DFT results

a-SiO<sub>2</sub> slab with 4.1 surface OH per nm², reaction O-H* + Hf(MeCp)2Me(OMe) → O-Hf(MeCp)2Me* + MeOH (Hf(MeCp)2Me(OMe) = methoxo(methyl)bis(methylcyclopentadienyl)hafnium) at a full inhibitor layer of acetic acid (bound by AcOH + OH* → C2H3O2* + H2O; 3.4 per nm²), less one molecule per cell,, 1.45 nm² surface unit cell, gas-phase pressure of 10 Pa | transition-state theory on r²SCAN+rVV10 (remark: not checked against measurements; one patch of a glass that a learned potential made; the slab has a lower form; with estimated vibrations) | log10 of the net rate per site in s⁻¹ at 150 °C, ignoring competing reactions: -3.5 | log10 of the net rate per site in s⁻¹ at 250 °C, ignoring competing reactions: -3.6 | log10 of the net rate per site in s⁻¹ at 350 °C, ignoring competing reactions: -3.6
amorphous Si3N4 with 4.3 NH2 and 4.3 NH per nm², reaction [C2H3O2]* + HfCp(NMe2)3 → NMe2* + [C2H3O2]Hf(C5H5)(NMe2)2 (HfCp(NMe2)3 = (cyclopentadienyl)tris(dimethylamido)hafnium) at a full inhibitor layer of acetic acid (bound by AcOH + NH2* → C2H3O2* + NH3; 4.3 per nm²), less one molecule per cell,, 1.16 nm² cell, gas at 10 Pa | transition-state theory on HSE06-D3(BJ)//r²SCAN+rVV10 (remark: not checked against measurements; from a constrained structure, not a true saddle; its edge-sharing tetrahedra may be unusually reactive; one patch of a glass that a learned potential made; the separated products may be too high; the slab has a lower form; with estimated vibrations) | log10 of the net rate per site in s⁻¹ at 150 °C, ignoring competing reactions: -16.0 | log10 of the net rate per site in s⁻¹ at 250 °C, ignoring competing reactions: -13.9 | log10 of the net rate per site in s⁻¹ at 350 °C, ignoring competing reactions: -12.5
bare Ru(0001) slab, reaction [C2H3O2]* + Ru(dmbd)(CO)3 → [C2H3O2]Ru(dmbd)(CO)2* + CO (Ru(dmbd)(CO)3 = tricarbonyl(2,3-dimethylbutadiene)ruthenium) at a full inhibitor layer of acetic acid (bound by AcOH → C2H3O2* + ½ H2; 7.6 per nm²), less one molecule per cell,, 1.57 nm² surface unit cell, gas-phase pressure of 10 Pa | transition-state theory on optB88-vdW//r²SCAN+rVV10 (remark: not checked against measurements; from a constrained structure, not a true saddle; the true top may be higher; with estimated vibrations) | log10 of the net rate per site in s⁻¹ at 150 °C, ignoring competing reactions: -26.1 | log10 of the net rate per site in s⁻¹ at 250 °C, ignoring competing reactions: -21.7 | log10 of the net rate per site in s⁻¹ at 350 °C, ignoring competing reactions: -18.6